Substitutional F on the O site adjacent to an O-site vacancy (F(O)–V(O)) in monoclinic ZrO2 [#14] (charge 0, spin 1/2, on the O site with 4 Zr at a mean 2.21 Å and the O site with 3 Zr at a mean 2.09 Å, about C1 symmetry, nucleus: Zr with 6 O at 2.09 to 2.26 Å, 3.34 Å from the atom with the most spin) was studied in HSE06 (remark: hardly checked against measurements for such a metal; much of the isotropic part may be the PAW potential's error; the isotropic part is numerically unsure by about 3 MHz; the orbital term is left out, and may be large; the isotropic part lacks core polarization), where its isotropic ⁹¹Zr HFCC equals 23.3 MHz.